Computed values

Q: What does optPBE-vdW give for Hf<sub>2</sub>S [P6<sub>3</sub>/mmc]?
A: The lowest zone-center optical phonon frequency (negative if imaginary) is 75.58 cm⁻¹.

Task: estimate the PET-OMat-S (machine-learned potential) result for BNi<sub>2</sub> [I4/mcm] (at 8 GPa).
Answer: lowest zone-center optical phonon frequency (negative if imaginary) 140.2 cm⁻¹

Task: estimate the HSE12s+SOC result for PtGe2 [Fm-3m].
Answer: lowest zone-center optical phonon frequency (negative if imaginary) 168.7 cm⁻¹

Task: estimate the GGA-PBEsol result for CdLaPd<sub>2</sub> [R-3m].
Answer: lowest zone-center optical phonon frequency (negative if imaginary) 72.70 cm⁻¹, phonon-limited in-plane resistivity ρ<sub>ab</sub> at room temperature 17.34 uOhm cm, c-axis ρ<sub>e</sub>-ph at room temperature 49.98 uOhm cm, EPC constant λ 0.416 and electron mean free path at room temperature 6.277 nm

Task: estimate the r²SCAN result for CdHg3Te4 [I-42m] (at 1 GPa).
Answer: lowest zone-center optical phonon frequency (negative if imaginary) 14.87 cm⁻¹

Task: estimate the r²SCAN result for AlBN<sub>2</sub> [P-4m2] (at 5 GPa).
Answer: lowest zone-center optical phonon frequency (negative if imaginary) 250.8 cm⁻¹, directionally averaged lattice thermal conductivity κ<sub>L</sub> at room temperature 145.6 W/(m K), basal-plane (⊥ c) lattice thermal conductivity at room temperature 168.0 W/(m K), κ<sub>L</sub> along the c axis at room temperature 100.7 W/(m K) and mean phonon thermal conductivity κ<sub>ph</sub> at room temperature, excluding phonon-isotope scattering 150.0 W/(m K)

Q: What does r²SCAN give for Ru<sub>5</sub>Si<sub>4</sub>Ta [P4/mmm] (-1.5% biaxial strain in the (110) plane)?
A: The lowest zone-center optical phonon frequency (negative if imaginary) is 32.28 cm⁻¹.

Task: estimate the HSE result for CV<sub>2</sub> [P-3m1] (+3% uniaxial strain along [0001], other dimensions held).
Answer: lowest zone-center optical phonon frequency (negative if imaginary) 192.3 cm⁻¹

Task: estimate the BEEF-vdW result for Ba<sub>2</sub>LuO<sub>6</sub>Ta [Fm-3m].
Answer: lowest zone-center optical phonon frequency (negative if imaginary) -42.11 cm⁻¹

Task: estimate the WC result for CuF3 [R-3c] (+1.2% biaxial strain in the (10-10) plane) (remark: doubtful: the pseudopotential, basis or grid may have caused an error).
Answer: lowest zone-center optical phonon frequency (negative if imaginary) 155.5 cm⁻¹

Task: estimate the HSE result for B<sub>4</sub>V<sub>3</sub> [Immm] (on the lattice of Mo3B4).
Answer: lowest zone-center optical phonon frequency (negative if imaginary) 195.6 cm⁻¹

Task: estimate the GGA-PBEsol result for InRuSc<sub>2</sub> [P4/mmm] (at 1 GPa).
Answer: lowest zone-center optical phonon frequency (negative if imaginary) 109.8 cm⁻¹

Q: What does r²SCAN give for Ga2Al3P5 [I-4m2] (at 3 GPa)?
A: The lowest zone-center optical phonon frequency (negative if imaginary) is 82.92 cm⁻¹.

Q: What does GGA-PBEsol give for AgAlCd<sub>2</sub>S<sub>4</sub> [I-42m]?
A: The lowest zone-center optical phonon frequency (negative if imaginary) is 42.55 cm⁻¹.

Task: estimate the PET-OMAD-S (machine-learned potential) result for Al5P2As2Sb [R3m].
Answer: lowest zone-center optical phonon frequency (negative if imaginary) 43.08 cm⁻¹

Q: What does GGA-PBEsol give for AgCu [Fd-3m]?
A: The lowest zone-center optical phonon frequency (negative if imaginary) is 70.35 cm⁻¹, the EPC constant λ is 0.181 and the electron mean free path at room temperature is 30.52 nm.

Task: estimate the SevenNet-0 (machine-learned potential) result for Sn2Ge4SiC [Fmm2] (+0.8% uniaxial strain along [001]) (remark: doubtful: it relaxed to a cell whose proportions differ from the given one's by over 8%).
Answer: lowest zone-center optical phonon frequency (negative if imaginary) 59.07 cm⁻¹

Task: estimate the HSE result for ordered Mg<sub>0.6</sub>Zn<sub>0.4</sub>O [C2/m] (+1.5% biaxial strain in the (010) plane).
Answer: lowest zone-center optical phonon frequency (negative if imaginary) 134.1 cm⁻¹

Task: estimate the GGA-PBEsol result for CdPb<sub>4</sub>STe<sub>4</sub> [R-3m] (-1.6% biaxial strain in the (0001) plane).
Answer: lowest zone-center optical phonon frequency (negative if imaginary) 32.60 cm⁻¹

Q: What does PET-MAD-S 1.6 (machine-learned potential) give for ordered Mg<sub>0.2</sub>Cd<sub>0.8</sub>S [R3m] (-3.6% biaxial strain in the (11-20) plane)?
A: The lowest zone-center optical phonon frequency (negative if imaginary) is 26.98 cm⁻¹.

Task: estimate the r²SCAN result for InAl3PAs3 [Pmm2] (-3% uniaxial strain along [010]).
Answer: lowest zone-center optical phonon frequency (negative if imaginary) 59.92 cm⁻¹, average electronic part of the relative permittivity 8.677 and isotropically averaged refractive index n(λ → ∞) 2.946

Q: What does HSE give for IrLa<sub>6</sub>O<sub>12</sub> [R-3] (+1.6% uniaxial strain along [0001])?
A: The lowest zone-center optical phonon frequency (negative if imaginary) is 83.37 cm⁻¹.

Task: estimate the GGA-PBEsol result for CdY2PbO6 [R3].
Answer: lowest zone-center optical phonon frequency (negative if imaginary) 99.51 cm⁻¹, average electronic part of the relative permittivity 5.246 and isotropically averaged refractive index n(λ → ∞) 2.290

Q: What does GGA-PBEsol give for HfNi6Sn [P4/mmm]?
A: The lowest zone-center optical phonon frequency (negative if imaginary) is 116.3 cm⁻¹, the phonon-limited in-plane resistivity ρ<sub>ab</sub> at room temperature is 17.48 uOhm cm, the c-axis ρ<sub>e</sub>-ph at room temperature is 19.61 uOhm cm, the EPC constant λ is 0.083 and the electron mean free path at room temperature is 18.86 nm.

Q: What does GGA-PBEsol give for Ba3LaO4 [C2/m] (-3% biaxial strain in the (001) plane)?
A: The lowest zone-center optical phonon frequency (negative if imaginary) is 80.21 cm⁻¹.

Q: What does MACE-MPA-0 (machine-learned potential) give for CdGeO<sub>5</sub>Sn [C2/c]?
A: The lowest zone-center optical phonon frequency (negative if imaginary) is 26.84 cm⁻¹.

Q: What does LDA give for 3R-CCl<sub>2</sub>Lu<sub>2</sub> (at 4.5 GPa)?
A: The lowest zone-center optical phonon frequency (negative if imaginary) is 102.3 cm⁻¹.

Q: What does rev-vdW-DF2 give for B1 InSe (+3% uniaxial strain along [001])?
A: The lowest zone-center optical phonon frequency (negative if imaginary) is 52.13 cm⁻¹.

Task: estimate the MACE-MPA-0 (machine-learned potential) result for MgTiAuPt [F-43m].
Answer: lowest zone-center optical phonon frequency (negative if imaginary) 59.39 cm⁻¹

Task: estimate the HSE06+D3 result for 1T-Se<sub>2</sub>Sn [P-3m1] (+2.25% shear strain between [11-20] and [0001]).
Answer: lowest zone-center optical phonon frequency (negative if imaginary) 117.8 cm⁻¹

Task: estimate the HSE result for ordered ZnS<sub>0.75</sub>Te<sub>0.25</sub> [R3m] (-4.5% uniaxial strain along [0001]).
Answer: lowest zone-center optical phonon frequency (negative if imaginary) 40.62 cm⁻¹

Task: estimate the HSE result for Li5Br4F [R-3m].
Answer: lowest zone-center optical phonon frequency (negative if imaginary) -190.4 cm⁻¹